- Al₂GaScN₄ [P-42m, #111], uniaxial strain ε = -1.5% along [001]: DFT-r2SCAN theoretical bandgap energy 3.50 eV
- Zr₂As₂TeSe [Imm2, #44]: DFT (LDA) theoretical bandgap energy 0.00 eV